{"compound": "H-terminated Si(100)-(2×1) (one H per dimer atom)", "system": "band of the bend of CH bonded to two C and Hf (mixed with the rock of CH3 bonded to N; the 2nd highest in wavenumber of 6 such; one mode per cell) at the reacting site after the step Si-H* + HfCp(NMe2)3 → Si-Hf(C5H5)(NMe2)2* + HNMe2, 1.2 nm² surface cell", "method": "r2SCAN+rVV10", "remark": "the product may have lower forms", "harmonic frequency [cm⁻¹]": 1276, "harmonic wavenumber ν̃ of the deuterated analogue (D instead of H) [cm⁻¹]": 1002}
{"compound": "AlBr3/Al3Ta(110) (Al-terminated)", "method": "optB88-vdW//rev-vdW-DF2", "remark": "the same calculation in rev-vdW-DF2 missed its lab check", "chemisorption or physisorption energy (negative if bound) [eV]": -2.39, "E_form (ref. Al(s), HBr(g), H2(g)) [eV]": -5.65}
{"compound": "hydroxylated monoclinic HfO2(-111), with 2.3 terminal OH and 2.3 bridging OH per nm²", "system": "band of the rock of CH3 bonded to N (the 2nd highest in wavenumber of 3 such; one mode per cell) at the reacting site after the step O-H* + SiMe2(NMe2)2 → O-SiMe2(NMe2)* + HNMe2, 1.3 nm² cell", "method": "r2SCAN+rVV10", "remark": "such values missed their lab check in r2SCAN+rVV10; the product may have lower forms", "harmonic frequency [cm⁻¹]": 1186, "harmonic wavenumber ν̃ of the deuterated analogue (D instead of H) [cm⁻¹]": 970}
{"compound": "hydrolytic cleavage of the indium–antimony bond of the InSb model compound In(OH)2(H2O)-SbH2 by H2O in an aqueous medium", "system": "hydrolysis in pure water, 3 additional explicit water molecules", "method": "ωB97M-V/C-PCM//B3LYP-D4", "remark": "this method missed its lab check; includes the metal's uptake of water; the metal may hold too few waters", "Gibbs free energy of the reactant complex relative to the separated reactants at 25 °C [kJ mol⁻¹]": -14.4, "Gibbs energy of the first transition state relative to the separated reactants (2 H transfers, 25 °C) [kJ/mol]": 135.0, "ΔG(separated reactants → intermediate) at 25 °C (bond intact, no new groups on the metal other than aqua ligands) [kJ mol⁻¹]": 66.2, "product-complex free energy at 25 °C, referenced to the free reactants [kJ mol⁻¹]": 72.7}
{"compound": "gas-phase reaction PH2(OEt) → PH2(OH) + C2H4", "method": "CCSD(T)//PBE0-D3(BJ)", "remark": "not checked against measurements", "reaction enthalpy at 298 K [kJ mol⁻¹]": 67.3}
{"compound": "TaN", "space_group": "P-6m2", "system": "free-standing (11-20) nanofilm (thickness 0.73 nm), 5 monolayers, 300 K, transport along [0001], projected onto atomic spheres", "method": "r2SCAN meta-GGA", "remark": "magnetic here, unlike the bulk, perhaps spuriously; functionals differ widely on its moments; very sensitive to the Fermi level", "fraction of the ballistic conductance carried by layer 1 from the top (Ta/N) [%]": 30.9, "fraction of the ballistic conductance carried by layer 2 from the top (Ta/N) [%]": 15.0, "fraction of the ballistic conductance carried by layer 3 from the top (Ta/N) [%]": 8.6, "fraction of the ballistic conductance carried by layer 4 from the top (Ta/N) [%]": 15.0, "fraction of the ballistic conductance carried by layer 5 from the top (Ta/N) [%]": 30.5}
{"compound": "wurtzite Al0.75Sc0.25N:Zr with 6.25% cation-site substitution and 2.08% of cation sites vacant for charge compensation", "system": "(0001) film, +3% biaxial strain, one Al32Sc12Zr3N48 SQS, single-domain", "method": "DFT-LDA", "remark": "the same calculation in r2SCAN+rVV10 missed its lab check; functionals disagree widely", "effective piezoelectric coefficient d33,f of a clamped film along the film normal [pm/V]": 32.00}
{"compound": "an isolated pair of neutral Mo and Hf atoms", "system": "lowest electronic state found, the interaction energy over the bare nuclei's repulsion", "method": "scalar-relativistic r2SCAN", "remark": "not checked against measurements", "screening function at r = 0.35 Å": 0.0814, "screening function at r = 0.4 Å": 0.0637, "screening function at r = 0.45 Å": 0.0502, "screening function at r = 0.5 Å": 0.0393, "screening function at r = 0.6 Å": 0.0246, "screening function at r = 0.7 Å": 0.0162}
{"compound": "aqueous cleavage of the Si-O bond of Si(OH)2-O in the ring Si(OH)2O(SiH2O)3 (a cluster model of SiO2) by water (helped by H3PO4)", "system": "3 additional explicit water molecules, 1 M etchant, associative mechanism", "method": "LC-ωPBE-D3(BJ)/SMD//B3LYP-D4", "remark": "this method missed its lab check", "overall free-energy barrier ΔG‡ (25 °C, largest climb from the reactants or any earlier minimum) [kJ mol⁻¹]": 93.3, "log10 of the Eyring rate constant per bond (s⁻¹) at 25 °C and 1 M etchant": -3.6}
{"compound": "the gas-phase reaction Zr(NEt2)4 + NH3 → Zr(NH2)(NEt2)3 + HNEt2", "method": "transition-state theory on ωB97M-V//PBE0-D3(BJ)", "remark": "not checked against measurements; the barrier from the reactants' complex may be much higher", "log10 of the pseudo-first-order rate constant in s⁻¹ at 100 Pa of co-reactant and 200 °C": -1.2, "log10 of the pseudo-first-order rate constant in s⁻¹ at 100 Pa of co-reactant and 300 °C": -0.7, "log10 of the pseudo-first-order rate constant in s⁻¹ at 100 Pa of co-reactant and 400 °C": -0.3}
{"compound": "amorphous phase of In-Ga-Zn-O with 4:1:1 cation stoichiometry", "system": "O atom (bonded to 1 In, 1 Ga and 1 Zn; 3.58 Å from the defect) at interstitial H (charge +1; as a hydroxyl; nearest metals In at 2.7 Å, In at 2.8 Å, In at 2.9 Å, In at 3.0 Å and In at 3.1 Å)", "method": "r2SCAN meta-GGA", "remark": "such values missed their lab check; a learned potential made the glass; includes a lasting rearrangement of the glass", "¹⁷O quadrupole coupling constant (C_Q) [MHz]": 4.24, "η_Q": 0.38}
{"compound": "an isolated pair of neutral Kr and I atoms", "system": "lowest electronic state found, spin-unrestricted", "method": "scalar-relativistic r2SCAN", "⟨S^2⟩ at 1.3 Å separation": 0.75, "⟨S^2⟩ at 1.4 Å separation": 0.75, "⟨S^2⟩ at 1.5 Å separation": 0.75, "⟨S^2⟩ at 1.6 Å separation": 0.75, "⟨S^2⟩ at 1.8 Å separation": 0.75, "⟨S^2⟩ at 2 Å separation": 0.75}
{"compound": "bixbyite In2O3", "space_group": "Ia-3", "system": "Sb on In's site, S6-symmetric In site, charge +2", "method": "HSE06 hybrid DFT", "Sb-O bond length (6 nearest O atoms) [Å]": 2.00, "longitudinal force constant Φ_L(Sb–O) for the 6 O atoms nearest to Sb [eV/Å²]": 9.4}
{"compound": "isolated neutral S–Tc atom pair", "system": "lowest electronic state found, unrestricted calculation", "method": "scalar-relativistic r2SCAN", "difference between the numbers of majority- and minority-spin electrons at 1.2 Å": 1, "difference between the numbers of majority- and minority-spin electrons at 1.3 Å": 1, "difference between the numbers of majority- and minority-spin electrons at 1.4 Å": 1, "difference between the numbers of majority- and minority-spin electrons at 1.5 Å": 1, "difference between the numbers of majority- and minority-spin electrons at 1.6 Å": 5, "difference between the numbers of majority- and minority-spin electrons at 1.8 Å": 5}
{"compound": "isolated neutral Mn–Os atom pair", "system": "lowest electronic state found, head-on collision, vs. center-of-mass energy", "method": "scalar-relativistic Hartree-Fock", "remark": "not checked against measurements", "turning-point distance for a collision energy of 300 eV [Å]": 0.851, "turning-point distance for a collision energy of 1000 eV [Å]": 0.641, "turning-point distance for a collision energy of 3000 eV [Å]": 0.4632}
{"compound": "short-circuited W(110)/Hf0.5Zr0.5O2(001)/W(110) capacitor with a polar Pca2_1 film", "system": "t = 8 cation layers, cation-ordered, W (bcc) strained to lattice-match the film, abrupt monodomain model, P = 0 for cubic fluorite, 1/6 excess O per outermost cation site at the upper interface", "method": "RPBE on r2SCAN+rVV10 geometries", "remark": "not checked against measurements; such voltages were far off in lab checks, mostly with the wrong sign", "V_built-in (top-electrode minus bottom-electrode electron barrier, zero electric displacement) [V]": -0.01}